We ran hybrid DFT (HSE06) on CuBaSO [Pmmm, #47] (-0.75% [001] uniaxial strain) and found that its density of states within about 0.2 eV of the Fermi level is 0.200 states/eV per atom, its mean Fermi velocity is 7.345 10⁵ m/s, its energy relative to the unstrained cell is 0.185 meV/atom and its uniaxial stress, positive in tension is -0.360 GPa.

When MoW2Ta3 [Cmmm, #65] (-0.5% equibiaxial strain in (100)) is calculated with EAM (force field), the volume is 16.7 Å³/atom.

We ran PET-OMat-S (machine-learned potential) on Sb2GaP3 [Immm] and found that its volume is 20.5 Å³/atom.

When GaAl4PAs4 [R3m] (+1.12% shear strain between [1-100] and [11-20]) is calculated with PET-OMAD-S (machine-learned potential), the energy relative to the unstrained cell is 0.355 meV/atom and the shear stress is 0.458 GPa.

We ran MACE-MPA-0 (machine-learned potential) on CaAl2S4 (calcium thioaluminate) [I422, #97] and found that its bulk modulus is 39 GPa.

When GaNi2Mo [P4/mmm, #123] is calculated with DFT (LDA) (remark: doubtful: it includes the strain energy of another functional's geometry), the energy of formation is -0.21 eV/atom.

We ran PET-MAD-S 1.6 (machine-learned potential) on Al4GeSb2Se [I-42m, #121] (at the lattice parameters of Ga4GeSb2Se) and found that its elastic constant C44 is 40.11 GPa, its Poisson's ratio (Hill average) is 0.268, its longitudinal speed of sound in a polycrystal is 4.956 km/s, its transverse speed of sound in a polycrystal is 2.790 km/s and its elastic Debye temperature is 310.4 K.

When Rb2TeSeS4 [P1, #1] is calculated with DFT (LDA), the theoretical smallest direct gap is 1.269 eV.